Simulation summary

We ran rev-vdW-DF2//r2SCAN+rVV10 on tricarbonyl(trimethylenemethane)ruthenium adsorbed on a full inhibitor layer of butanethiol (bound by BuSH + OH* → C4H9S* + H2O; 4.1 per nm²), less one molecule per cell, on amorphous MoO3 with 4.1 OH per nm² (a model of molybdenum's native oxide) (1.46 nm² cell) (remark: not checked against measurements; one patch of a glass that a learned potential made) and found that its molecular adsorption energy (negative if bound) is -0.70 eV.
When the reaction O-H* + Ni(dmap)2 → O-Ni(dmap)* + Hdmap (Ni(dmap)2 = bis(1-dimethylamino-2-propoxo)nickel) on methylated amorphous SiO2 as a model for SiOCH, with 2.8 Si–CH3 nm⁻² and 1.4 OH nm⁻² (1.45 nm² cell) is calculated with r2SCAN+rVV10 (remark: one patch of a glass that a learned potential made; the slab may have a lower form), the length of the new Ni-O bond in the product is 1.80 Å.
When HfCl4 adsorbed on a full inhibitor layer of (dimethylamino)trimethylsilane (bound by SiMe3(NMe2) → SiC5H14N* + ½ H2; 2.0 per nm²), less one molecule per cell, on bare Rh(111) slab (0.99 nm² cell, gas at 10 Pa) is calculated with transition-state theory on rev-vdW-DF2//r2SCAN+rVV10 (remark: not checked against measurements; its electronic state is in doubt; r2SCAN+rVV10's magnetism here may be an artefact; with estimated vibrations), the log10 of the equilibrium fractional coverage by the intact molecule, ignoring reactions (250 °C) is 0.0.
When triethylaluminium adsorbed on a full inhibitor layer of butanethiol (bound by BuSH → C4H9S* + ½ H2; 6.1 per nm²) on bare W(110) slab (1.48 nm² cell) is calculated with transition-state theory on r2SCAN+rVV10 (remark: not checked against measurements; with estimated vibrations), the log10 of the rate constant of molecular desorption in s⁻¹ (150 °C) is 12.6.
We ran HSE06-D3(BJ)//r2SCAN+rVV10 on the reaction O-H* + SiH3Cl → O-SiH3* + HCl on amorphous HfO2 surface bearing 6.7 OH groups per nm² (1.19 nm² cell) (remark: not checked against measurements; one patch of a glass that a learned potential made) and found that its reaction energy (from the separated reactants to the separated products, with the surface annealed) is -0.34 eV.
We ran transition-state theory on r2SCAN+rVV10 on the reaction [C4H9S]* + SiH(NMe2)3 → NMe2* + [C4H9S]SiH(NMe2)2 (SiH(NMe2)3 = tris(dimethylamino)silane) at a full inhibitor layer of butanethiol (bound by BuSH → C4H9S* + ½ H2; 6.1 per nm²) on bare Cu(111) slab (1.48 nm² cell, gas at 10 Pa) (remark: not checked against measurements; a surface atom is drawn up, over an unknown barrier; an inhibitor lifts off the surface, over an unknown barrier; from a constrained structure, not a true saddle; with estimated vibrations) and found that its log10 of the prefactor of the reaction from the adsorbed state in s⁻¹ (250 °C) is 12.1 and its log10 of the rate constant of the reaction from the adsorbed state in s⁻¹ (250 °C) is -40.8.
We ran r2SCAN+rVV10 on the reaction O-H* + HfCpCl3 → O-HfCl3* + CpH (HfCpCl3 = trichloro(cyclopentadienyl)hafnium) on disordered RuO2 layer on Ru(0001), with 3.8 OH per nm² (a model of ruthenium's native oxide) (1.57 nm² cell) (remark: a structure isn't fully relaxed; one patch of a glass that a learned potential made) and found that its Bader charge of the reacting H atom at the transition state is 0.41 e and its Bader charge of the reacting Hf atom at the transition state is 2.50 e.
We ran r2SCAN+rVV10 on the reaction Ru(EtCp)(NC4H4) → Ru(EtCp)* + NC4H4* (Ru(EtCp)(NC4H4) = (ethylcyclopentadienyl)(pyrrolyl)ruthenium) on bare cubic TaN(100), distorted (1.54 nm² cell) (remark: a structure isn't fully relaxed; the ideal slab's distortion is peculiar to this cell) and found that its Bader charge of the reacting Ta atom at the transition state is 2.06 e and its Bader charge of the reacting Ru atom at the transition state is 0.23 e.
When the reaction Ru(EtCp)2 → C14H17Ru* + H* (by C-H scission; Ru(EtCp)2 = bis(ethylcyclopentadienyl)ruthenium) at a full inhibitor layer of CF3C2H4SH (bound by CF3C2H4SH → C3H4SF3* + ½ H2; 5.7 per nm²), less one molecule per cell, on bare Ru(0001) slab (1.57 nm² cell, gas at 10 Pa) is calculated with transition-state theory on optB88-vdW//r2SCAN+rVV10 (remark: not checked against measurements; assumes that the H is carried off; the reference layer relaxed to a lower form; with estimated vibrations), the log10 of the net rate per site in s⁻¹, ignoring competing reactions (150 °C) is -9.8, the log10 of the net rate per site in s⁻¹, ignoring competing reactions (250 °C) is -8.2 and the log10 of the net rate per site in s⁻¹, ignoring competing reactions (350 °C) is -7.1.
We ran transition-state theory on optB88-vdW//r2SCAN+rVV10 on the reaction [C8H18O3P]* + Ru(tmm)(CO)3 → [C8H18O3P]Ru(tmm)(CO)2* + CO (Ru(tmm)(CO)3 = tricarbonyl(trimethylenemethane)ruthenium) at a full inhibitor layer of octylphosphonic acid (bound by OctPO3H2 → PC8H18O3* + ½ H2; 5.0 per nm²) on pristine (100) surface of TiN (1.78 nm² cell, gas at 10 Pa) (remark: not checked against measurements; from a constrained structure, not a true saddle; with estimated vibrations) and found that its Arrhenius activation energy of the reaction from the adsorbed state (250 °C) is 4.41 eV, its log10 of the rate constant of the reaction from the adsorbed state in s⁻¹ (250 °C) is -31.2 and its log10 of the reaction probability per collision (250 °C) is -44.6.
When the reaction Mo(PhEt)2 → C16H19Mo* + H* (by C-H scission; Mo(PhEt)2 = bis(ethylbenzene)molybdenum) on bare Co(0001) (1.47 nm² cell, gas at 10 Pa) is calculated with transition-state theory on rev-vdW-DF2//r2SCAN+rVV10 (remark: this method missed its lab check on sticking probabilities; a higher saddle may lie on the way; a lower path may exist; a structure isn't fully relaxed; with estimated vibrations), the log10 of the reaction probability per collision (250 °C) is 0.0.
When the reaction MoCl5 → MoCl4* + Cl* at a full inhibitor layer of ethanol (bound by EtOH + OH* → C2H5O* + H2O; 4.5 per nm²) on hydroxylated (-111) surface of monoclinic ZrO2, with 4.5 bridging OH groups per nm² (1.33 nm² cell, gas at 10 Pa) is calculated with transition-state theory on rev-vdW-DF2//r2SCAN+rVV10 (remark: not checked against measurements; from a constrained structure, not a true saddle; in the adsorbed product the ligand only bridges to the surface; no saddle was found; the product can fall back, so it assumes a further step that takes 1 s; with estimated vibrations), the log10 of the net rate per site in s⁻¹, ignoring competing reactions (250 °C) is -7.5, the log10 of the net rate per site in s⁻¹, ignoring competing reactions (400 °C) is -9.0 and the log10 of the net rate per site in s⁻¹, ignoring competing reactions (550 °C) is -9.9.